First-principles data

We ran HSE06 (partly with r2SCAN force constants) + T-matrix and Boltzmann transport on K on Ga's site in β-Ga2O3 [C2/m] (octahedral Ga site, charge -2, no free-carrier scattering, 1e20 defects/cm³) (remark: the same calculation in r2SCAN missed its lab check on dopants that give free carriers; the defect's scattering is probably a little low; the longest shear waves are probably too slow) and found that its average rate of phonon scattering by defects at 1 THz from bond-stiffness changes alone is 0.65 ns⁻¹.
When a Cl interstitial (Cl$_\text{i}$) in cubic BAs [F-43m, No. 216] ([defect] = 1×10²⁰ cm⁻³, q = +1, ignoring scattering from mobile carriers) is calculated with r2SCAN + T-matrix and Boltzmann transport (remark: this method missed its lab check on dopants that give free carriers; rough, as an atom is too loosely held to be harmonic), the average rate of phonon scattering by defects at 1.5 THz from bond-stiffness changes alone is 0.27 ns⁻¹, the average rate of phonon scattering by defects at 2 THz from bond-stiffness changes alone is 1.3 ns⁻¹, the average rate of phonon scattering by defects at 3 THz from bond-stiffness changes alone is 70 ns⁻¹, the average rate of phonon scattering by defects at 4 THz from bond-stiffness changes alone is 47 ns⁻¹, the average rate of phonon scattering by defects at 6 THz from bond-stiffness changes alone is 62 ns⁻¹ and the average rate of phonon scattering by defects at 8 THz from bond-stiffness changes alone is 74 ns⁻¹.
We ran r2SCAN + T-matrix and Boltzmann transport on N replacing Sb (N$_\text{Sb}$) in GaSb (neutral point defects, number density 1·10²⁰ cm⁻³) (remark: this method missed its lab check) and found that its average rate of phonon scattering by defects at 0.5 THz from bond-stiffness changes alone is 0.010 ns⁻¹, its average rate of phonon scattering by defects at 1 THz from bond-stiffness changes alone is 0.65 ns⁻¹, its average rate of phonon scattering by defects at 1.5 THz from bond-stiffness changes alone is 15 ns⁻¹, its average rate of phonon scattering by defects at 2 THz from bond-stiffness changes alone is 92 ns⁻¹ and its average rate of phonon scattering by defects at 3 THz from bond-stiffness changes alone is 17 ns⁻¹.
When a C interstitial (C$_\text{i}$) in zincblende BP [F-43m, No. 216] (neutral point defects, number density 1·10²⁰ cm⁻³) is calculated with PBEsol (partly with r2SCAN force constants) + T-matrix and Boltzmann transport (remark: the same calculation in r2SCAN missed its lab check; from a small supercell, whose images affect the defect strongly; the force constants are rough), the average rate of phonon scattering by defects at 1.5 THz from bond-stiffness changes alone is 1.5 ns⁻¹, the average rate of phonon scattering by defects at 2 THz from bond-stiffness changes alone is 6.4 ns⁻¹, the average rate of phonon scattering by defects at 3 THz from bond-stiffness changes alone is 110 ns⁻¹, the average rate of phonon scattering by defects at 4 THz from bond-stiffness changes alone is 270 ns⁻¹, the average rate of phonon scattering by defects at 6 THz from bond-stiffness changes alone is 150 ns⁻¹ and the average rate of phonon scattering by defects at 8 THz from bond-stiffness changes alone is 100 ns⁻¹.
We ran r2SCAN + T-matrix and Boltzmann transport on Pb on Ga's site in ZnInGaO4 [R3m] (ordered model, charge +1, no free-carrier scattering, 1e20 defects/cm³) (remark: this method missed its lab check on dopants that give free carriers; the defect's scattering is probably a little low; the real, disordered material conducts heat much less well) and found that its average rate of phonon scattering by defects at 0.5 THz from bond-stiffness changes alone is 0.0066 ns⁻¹, its average rate of phonon scattering by defects at 1 THz from bond-stiffness changes alone is 0.10 ns⁻¹, its average rate of phonon scattering by defects at 1.5 THz from bond-stiffness changes alone is 0.62 ns⁻¹, its average rate of phonon scattering by defects at 2 THz from bond-stiffness changes alone is 3.8 ns⁻¹, its average rate of phonon scattering by defects at 3 THz from bond-stiffness changes alone is 32 ns⁻¹ and its average rate of phonon scattering by defects at 4 THz from bond-stiffness changes alone is 36 ns⁻¹.
When W on Al's site in wurtzite AlN [P63mc] (charge +2, 1 unpaired electron, no free-carrier scattering, 1e20 defects/cm³) is calculated with HSE06 (partly with r2SCAN force constants) + T-matrix and Boltzmann transport (remark: the same calculation in r2SCAN missed its lab check on dopants that give free carriers; the defect's scattering is probably a little low; leaves out scattering by the defect's spin or reorientation; from a small supercell, whose images affect the defect strongly; the force constants are rough), the average rate of phonon scattering by defects at 2 THz from bond-stiffness changes alone is 1.4 ns⁻¹, the average rate of phonon scattering by defects at 3 THz from bond-stiffness changes alone is 11 ns⁻¹, the average rate of phonon scattering by defects at 4 THz from bond-stiffness changes alone is 89 ns⁻¹, the average rate of phonon scattering by defects at 6 THz from bond-stiffness changes alone is 110 ns⁻¹, the average rate of phonon scattering by defects at 8 THz from bond-stiffness changes alone is 93 ns⁻¹ and the average rate of phonon scattering by defects at 12 THz from bond-stiffness changes alone is 100 ns⁻¹.
When Cl on N's site in BN [F-43m] (neutral, 1e20 defects/cm³) is calculated with PBEsol (partly with r2SCAN force constants) + T-matrix and Boltzmann transport (remark: the same calculation in r2SCAN missed its lab check; from a small supercell, whose images affect the defect strongly), the average rate of phonon scattering by defects at 3 THz from bond-stiffness changes alone is 0.22 ns⁻¹, the average rate of phonon scattering by defects at 4 THz from bond-stiffness changes alone is 0.75 ns⁻¹, the average rate of phonon scattering by defects at 6 THz from bond-stiffness changes alone is 4.7 ns⁻¹, the average rate of phonon scattering by defects at 8 THz from bond-stiffness changes alone is 24 ns⁻¹, the average rate of phonon scattering by defects at 12 THz from bond-stiffness changes alone is 140 ns⁻¹ and the average rate of phonon scattering by defects at 16 THz from bond-stiffness changes alone is 160 ns⁻¹.
We ran r2SCAN + T-matrix and Boltzmann transport on Ce replacing Zn (Ce$_\text{Zn}$) in ZnO ([defect] = 1×10²⁰ cm⁻³, q = +2, ignoring scattering from mobile carriers) (remark: this method missed its lab check on dopants that give free carriers; the defect's scattering is probably a little low; the longest shear waves are probably too slow) and found that its average rate of phonon scattering by defects at 0.5 THz from bond-stiffness changes alone is 0.55 ns⁻¹ and its average rate of phonon scattering by defects at 1 THz from bond-stiffness changes alone is 6.2 ns⁻¹.
We ran PBEsol (partly with r2SCAN force constants) + T-matrix and Boltzmann transport on Ni on Ga's site in zinc-blende GaAs [F-43m] (neutral, 3 unpaired electrons, 1e20 defects/cm³) (remark: the same calculation in r2SCAN missed its lab check; leaves out scattering by the defect's spin or reorientation; from a small supercell, whose images affect the defect strongly; sensitive to a small gap between the defect's levels) and found that its average rate of phonon scattering by defects at 0.5 THz from bond-stiffness changes alone is 0.041 ns⁻¹, its average rate of phonon scattering by defects at 1 THz from bond-stiffness changes alone is 0.76 ns⁻¹, its average rate of phonon scattering by defects at 1.5 THz from bond-stiffness changes alone is 4.7 ns⁻¹, its average rate of phonon scattering by defects at 2 THz from bond-stiffness changes alone is 17 ns⁻¹, its average rate of phonon scattering by defects at 3 THz from bond-stiffness changes alone is 33 ns⁻¹ and its average rate of phonon scattering by defects at 4 THz from bond-stiffness changes alone is 6.5 ns⁻¹.
We ran PBEsol (partly with r2SCAN force constants) + T-matrix and Boltzmann transport on Ta on In's site in wurtzite InN [P63mc] (charge +2, no free-carrier scattering, 1e20 defects/cm³) (remark: the same calculation in r2SCAN missed its lab check on dopants that give free carriers; the defect's scattering is probably a little low; from a small supercell, whose images affect the defect strongly; the host's gap nearly or wholly closes in this functional) and found that its average rate of phonon scattering by defects at 0.5 THz from bond-stiffness changes alone is 0.0091 ns⁻¹, its average rate of phonon scattering by defects at 1 THz from bond-stiffness changes alone is 0.17 ns⁻¹, its average rate of phonon scattering by defects at 1.5 THz from bond-stiffness changes alone is 1.1 ns⁻¹, its average rate of phonon scattering by defects at 2 THz from bond-stiffness changes alone is 4.4 ns⁻¹, its average rate of phonon scattering by defects at 3 THz from bond-stiffness changes alone is 28 ns⁻¹ and its average rate of phonon scattering by defects at 4 THz from bond-stiffness changes alone is 49 ns⁻¹.
When Na on C's site in 3C-SiC [F-43m] (charge +2, 1 unpaired electron, Na relaxed off the site, no free-carrier scattering, 1e20 defects/cm³) is calculated with HSE06 (partly with r2SCAN force constants) + T-matrix and Boltzmann transport (remark: the same calculation in r2SCAN missed its lab check on dopants that give free carriers; the defect's scattering is probably a little low; leaves out scattering by the defect's spin or reorientation; from a small supercell, whose images affect the defect strongly; rough, as an atom is too loosely held to be harmonic), the average rate of phonon scattering by defects at 2 THz from bond-stiffness changes alone is 53 ns⁻¹, the average rate of phonon scattering by defects at 3 THz from bond-stiffness changes alone is 31 ns⁻¹, the average rate of phonon scattering by defects at 4 THz from bond-stiffness changes alone is 54 ns⁻¹, the average rate of phonon scattering by defects at 6 THz from bond-stiffness changes alone is 110 ns⁻¹, the average rate of phonon scattering by defects at 8 THz from bond-stiffness changes alone is 160 ns⁻¹ and the average rate of phonon scattering by defects at 12 THz from bond-stiffness changes alone is 150 ns⁻¹.
We ran HSE06 (partly with r2SCAN force constants) + T-matrix and Boltzmann transport on an Ir substitutional (Ir$_\text{Ge}$) in Ge (charge state q = 0, spin S = 1/2, defect density 1×10²⁰ cm⁻³) (remark: the same calculation in r2SCAN missed its lab check; leaves out scattering by the defect's spin or reorientation; from a small supercell, whose images affect the defect strongly) and found that its average rate of phonon scattering by defects at 0.5 THz from bond-stiffness changes alone is 0.18 ns⁻¹, its average rate of phonon scattering by defects at 1 THz from bond-stiffness changes alone is 5.2 ns⁻¹, its average rate of phonon scattering by defects at 1.5 THz from bond-stiffness changes alone is 130 ns⁻¹, its average rate of phonon scattering by defects at 2 THz from bond-stiffness changes alone is 55 ns⁻¹, its average rate of phonon scattering by defects at 3 THz from bond-stiffness changes alone is 54 ns⁻¹ and its average rate of phonon scattering by defects at 4 THz from bond-stiffness changes alone is 15 ns⁻¹.